Computed values

When titanium disilicide (Fddd, orthorhombic) (C54 structure, axes b < a < c, in tension along [011], other stresses relaxed) is calculated with DFT-r2SCAN (remark: past the first instability in r2SCAN), the relative change in volume ΔV/V$_{0}$ under 12.5% tensile strain is 7.8 %, the relative change in volume ΔV/V$_{0}$ under 15% tensile strain is 9.2 %, the relative change in volume ΔV/V$_{0}$ under 17.5% tensile strain is 10.5 % and the relative change in volume ΔV/V$_{0}$ under 20% tensile strain is 11.6 %.
We ran optB88-vdW//rev-vdW-DF2 on CH$_{2}$C(O)CHC(CH$_{2}$)O* → CH$_{2}$C(O)CHC(CH)O* + H* on Pt(111) (remark: the same calculation in rev-vdW-DF2 missed its lab check) and found that its activation energy from the adsorbed reactant is 0.93 eV.
When the reaction Mo(N(CH3)2)2* → Mo(CH3NCH2)(N(CH3)2)* + H* on Si-terminated hexagonal MoSi2(10-11) is calculated with RPBE//rev-vdW-DF2 (remark: the barrier may be too low, as DFT didn't follow the whole path), the activation energy from the adsorbed reactant is 0.77 eV.
We ran r2SCAN+rVV10 on a full inhibitor layer of (dimethylamino)trimethylsilane (bound by SiMe3(NMe2) + H* → SiC3H9* + C2H7N) on alpha-cristobalite SiO$_{2}$(101) with 4.9 surface hydroxyls per nm² present as single silanols (1.63 nm² cell, 2.5 molecules per nm²) and found that its highest occupied state of the slab referenced to the vacuum level is -6.89 eV and its conduction-band edge of the slab with respect to the vacuum level is -0.85 eV.
When CH$_{2}$NH* ⟶ CHNH* + H* at the Si-terminated (011) facet of PtSi (lattice constants b < a < c) is calculated with rev-vdW-DF2 (remark: this method missed its lab check), the activation energy from the adsorbed reactant is 1.14 eV and the E$_{a}$,app (from the gas-phase reactant) is -0.88 eV.
We ran binary-encounter-Bethe (BEB) theory on Hartree-Fock orbitals with an ωB97M-V threshold on gaseous TaI4 (name: tantalum tetraiodide) (remark: not checked against measurements; its ionization threshold is unsure; Hartree-Fock's electronic state may differ from DFT's) and found that its total cross section for ionization by electron impact at 8 eV is 0.176 Å², its total cross section for ionization by electron impact at 10 eV is 0.503 Å², its total cross section for ionization by electron impact at 12 eV is 2.11 Å², its total cross section for ionization by electron impact at 15 eV is 6.95 Å², its total cross section for ionization by electron impact at 20 eV is 13.5 Å² and its total cross section for ionization by electron impact at 30 eV is 20.4 Å².
When the reaction 1/2 [RhCl(PF3)2]2(g) + 4/3 Al(CH3)3(g) → RhAl(s) + 1/3 AlCl3(g) + 2 PF3(g) + 4 CH3(g) is calculated with rev-vdW-DF2 (remark: this method missed its lab check, putting depositions too far uphill), the reaction energy without zero-point or thermal corrections is 5.07 eV, the Δ$_{r}$G at 200 °C, p$_{i}$ = 1 bar for every gas is 1.55 eV, the Δ$_{r}$G at 300 °C, p$_{i}$ = 1 bar for every gas is 0.92 eV and the Δ$_{r}$G at 400 °C, p$_{i}$ = 1 bar for every gas is 0.30 eV.
We ran RPBE on Pd at a substitutional site in iridium (remark: the same calculation in PBEsol missed its lab check) and found that its isotropic elastic dipole (positive for lattice expansion) is 1.5 eV.
When an ordered monolayer of the sulfonic acid C4H10O3S (R-SO3H → RSO3* + ½ H2, R = butyl) on pristine Mo(110) (4.09 molecules per nm², 2 per cell) is calculated with BEEF-vdW on rev-vdW-DF2 geometries (remark: not checked against measurements), the energy of reaction per attached molecule starting from the unfunctionalised substrate and the gas (negative if downhill) is -2.40 eV and the work function of the unfunctionalized surface is 4.79 eV.
We ran HSE06-D3(BJ)//r2SCAN+rVV10 on the reaction O-H* + O-Hf(NEt2)3* → (O)2Hf(NEt2)2* + HNEt2 (later ligand exchange; following O-H* + Hf(NEt2)4 → O-Hf(NEt2)3* + HNEt2; the grafted Hf is bonded to two O of the surface) on hydroxylated monoclinic HfO$_{2}$($\bar{1}$11) with 2.3 terminal and 2.3 bridging OH/nm² (1.31 nm² cell) (remark: not checked against measurements) and found that its E$_{rxn}$ to fully separated products is 1.25 eV, its reaction energy to the separated products at the best site found is 0.58 eV, its reaction energy to the adsorbed products, before desorption is 0.32 eV and its desorption energy of the gaseous product is 0.94 eV.
When an isolated pair of neutral He and Cs atoms (lowest electronic state found, relative to the separate atoms) is calculated with scalar-relativistic Hartree-Fock (remark: not checked against measurements), the interatomic potential energy U(r) at r = 0.8 Å is 72.82 eV, the interatomic potential energy U(r) at r = 0.9 Å is 49.12 eV, the interatomic potential energy U(r) at r = 1 Å is 34.38 eV, the interatomic potential energy U(r) at r = 1.1 Å is 24.83 eV, the interatomic potential energy U(r) at r = 1.2 Å is 18.31 eV and the interatomic potential energy U(r) at r = 1.3 Å is 13.62 eV.
When gaseous Sn(nBu)Cl3 (name: butyltrichlorotin) is calculated with ωB97M-V without VV10//ωB97X-D3(BJ) (remark: not checked against measurements), the rotationally averaged electronic polarisability in the static limit is 19.3 Å³.
We ran RPBE on rescaled rev-vdW-DF2 geometries on one boron atom incorporated on the silicon sublattice in the outermost plane of the silicon-terminated (111) face of CoSi$_{2}$ (remark: the same calculation in rev-vdW-DF2 missed its lab check on pure metals; the thin clean slab is slightly more stable with its upper planes slid; reference state: a whole plane shifted sideways, so it may depend on the slab's size) and found that its impurity segregation energy, E(this site) − E(same site type 6.1 Å deep) is -0.26 eV.
When a Zn-site vacancy next to W substituting for In in IGZO (P2/m, monoclinic) (with its cations ordered, in its lowest form at each charge) is calculated with DD-r2SCAN (remark: the supercell may bias an open shell's anisotropy; not checked against measurements), the formation energy sensitivity to equibiaxial tensile strain in the (001) plane for the defect with charge 0, ∂E$_{form}$/∂ε is -5 meV/% and the strain derivative of the defect formation energy under uniaxial tension along [100], charge state 0 is -40 meV/%.
We ran a collision-limit estimate on r2SCAN-D4//PBE0-D3(BJ) on the gas-phase reaction Ga(iPr)Cl2 → GaCl2 + iPr (remark: not checked against measurements) and found that its upper bound on log10(k∞/s⁻¹) at 200 °C is -8.4, its upper bound on log10(k∞/s⁻¹) at 300 °C is -3.5 and its upper bound on log10(k∞/s⁻¹) at 400 °C is -0.1.
We ran RPBE//r2SCAN+rVV10 on the reaction O-H* + O-InMe2* → (O)2InMe* + CH4 (later ligand exchange; following O-H* + InMe3 → O-InMe2* + CH4; the grafted In is bonded to one O and one OH of the surface) on hydroxylated α-Al2O3(0001), with 15.3 bridging OH per nm² (1.37 nm² cell) (remark: not checked against measurements) and found that its E$_{rxn}$ to fully separated products is -0.69 eV, its reaction energy to the adsorbed products, before desorption is -0.59 eV and its desorption energy of the gaseous product is -0.11 eV.
When an O atom (neighbours Ga at 1.85 Å (which has 4 O), Ga at 1.86 Å (4 O), Ga at 2.01 Å (6 O)) in amorphous In-Ga-Zn oxide (In:Ga:Zn = 1:2:1) (defect-free, quenched sample 3, 1 eV broadening, energy scale calibrated to ZnO's measured peak) is calculated with r2SCAN with half a core hole (remark: such values missed their lab check; a learned potential made the glass), the photon energy at which the O K-edge absorption cross section first reaches 0.25 Mb is 532.45 eV, the centroid energy of the O K-edge absorption spectrum between 528 and 548 eV is 539.28 eV, the 1st peak energy in O K-XANES (of 2 peaks) is 535.8 eV and the O K-edge absorption peak energy (2nd of 2 peaks) is 541.8 eV.
We ran PBEsol ΔSCF on r2SCAN+rVV10 geometries on an I atom (bonded to 2 Ru of the surface; one of 3 alike) of reacted SiI4 (split into ISi (on Ru) and 3 × I (on Ru)) on clean RuAl(110) slab (coverage 1.00 per nm²) (remark: its lab check passed, but had no case like this; other products may be lower) and found that its E$_{B}$(I 3d5/2) (E$_{F}$ = 0, calibrated to one experimental line) is 619.67 eV.
We ran r2SCAN+rVV10 on the band of the symmetric Si-H stretch of SiH3 bonded to Ge (one mode per cell) at the reacting site after the step SiH4(g) → SiH3* + H* (at neighbouring atoms of two dimers in one row (bare Si and bare Ge)) on clean Si(001)-2×1 (2.4 nm² cell) (remark: the product may have lower forms) and found that its band position (harmonic approximation) is 2207 cm-1, its anharmonic frequency (Morse estimate) is 2130 cm-1 and its harmonic wavenumber with deuterium substituted for hydrogen is 1569 cm-1.
We ran rev-vdW-DF2 with HSE06 band edges on Pt substituting for Sn in alpha-tin monoxide (with the pure elements as reservoirs) (remark: an unsure finite-size correction; not checked against measurements) and found that its formation energy ΔE$_{f}$ with the Fermi level at the center of the bandgap is 3.00 eV and its defect charge state q (E$_{F}$ at midgap) is 0.00 e.
When a free pair of neutral helium and sulfur atoms (lowest electronic state found, relative to the separate atoms) is calculated with scalar-relativistic LDA (remark: not checked against measurements), the interatomic potential energy U(r) at r = 0.05 Å is 6613.5 eV, the interatomic potential energy U(r) at r = 0.07 Å is 4237.9 eV, the interatomic potential energy U(r) at r = 0.1 Å is 2535.4 eV, the interatomic potential energy U(r) at r = 0.125 Å is 1786.8 eV, the interatomic potential energy U(r) at r = 0.15 Å is 1320.1 eV and the interatomic potential energy U(r) at r = 0.2 Å is 799.2 eV.
When the reaction C2H2(g) → C2H2* (addition to dangling bonds; one C atom bonds to the bare site) at a bare C atom on otherwise H-covered diamond(111) (a neighbouring C bears H, 0.88 nm² cell) is calculated with ωB97M-V//r2SCAN+rVV10 (remark: r2SCAN+rVV10 missed its lab check on barriers), the ΔE‡ (from the adsorbed state) is 0.40 eV, the transition-state energy relative to the separated reactants is 0.16 eV, the reverse activation energy is 1.17 eV and the energetic span δE, max(E$_{j}$ − E$_{i}$) with state j after state i is 0.40 eV.
When substitutional defect Ti_W in an unsupported 2H-WS$_{2}$ sheet one monolayer thick is calculated with rev-vdW-DF2 (remark: not checked against measurements), the formation enthalpy of the neutral defect with respect to hcp Ti and bcc W is -0.30 eV.
When the reaction Al* + 3 F* + 3 Hhfac(g) → Al vacancy + Al(hfac)3(g) + 3 HF(g) at a top Al atom (originally bonded to 5 F) on (11$\bar{2}$0)-oriented α-AlF$_{3}$ (1.39 nm² cell) is calculated with rev-vdW-DF2//r2SCAN+rVV10 (remark: r2SCAN+rVV10 missed its lab check on which materials etch), the overall reaction energy per atom removed is 2.30 eV.
When B substituting for Ge in zinc blende GeSi (ordered model, charge -1, no free-carrier scattering, 1e20 defects/cm³) is calculated with PBEsol (partly with r2SCAN force constants) + T-matrix and Boltzmann transport (remark: the same calculation in r2SCAN missed its lab check on dopants that give free carriers; the real, disordered material conducts heat much less well), the decrease in the lattice contribution to the thermal conductivity at 300 K is 39 % and the Δ(1/κ) at 300 K is 5.8 m K/kW.
We ran LAK + defect scattering theory on interstitial F in Rh (Fm-3m) and found that its dρ_0/dc (c → 0) is 4.03 μΩ cm per at.%.
When Al(C2H5)F2 adsorbed on Al/Ir-terminated IrAl(110) is calculated with rev-vdW-DF2 (remark: this method missed its lab check on binding energies), the Gibbs free energy change on adsorption (harmonic) at 200 °C and 10 Pa is -0.72 eV, the Gibbs free energy change on adsorption (harmonic) at 300 °C and 10 Pa is -0.43 eV and the Gibbs free energy change on adsorption (harmonic) at 400 °C and 10 Pa is -0.15 eV.
When zinc- and zirconium-codoped wurtzite AlN, with 4.17% and 4.17% of cation sites occupied, respectively (stress-free, one quasi-random Al44Zn2Zr2N48 cell) is calculated with DFT-HSE06, the open-circuit longitudinal sound velocity along the c axis is 10.34 km s⁻¹.
We ran HSE06 on r2SCAN geometries on an In atom (bonded to 4 O; 3.03 Å from the defect) at interstitial H (charge -1; as H on metal; nearest metals In at 1.7 Å, In at 2.0 Å, In at 3.0 Å, In at 3.1 Å and In at 3.1 Å) in amorphous-phase In$_{2}$O$_{3}$ (remark: such values missed their lab check, which had only other elements; a learned potential made the glass; usually not the lowest form at this charge; includes a lasting rearrangement of the glass) and found that its C_Q(¹¹⁵In) is -168 MHz.
When gaseous SiCl4(PMe3) (name: tetrachloro(trimethylphosphine)silicon) is calculated with ωB97X-D3(BJ), the largest ∠Cl–Si–P is 180 degrees.
We ran r2SCAN+rVV10//rev-vdW-DF2 on SiF$_{3}$I* dissociation to SiF$_{3}$* + I* on Ni-terminated δ-Ni$_{2}$Si(100) (cell axes ordered b < a < c) (remark: not checked against measurements) and found that its reaction energy with each species adsorbed separately is -1.62 eV.
We ran rev-vdW-DF2//PBE0-D3(BJ) on the gas-phase reaction SiBr3CH3 → SiBr2CH2 + HBr and found that its ΔH$_{r}$(T = 298 K) is 308.7 kJ/mol.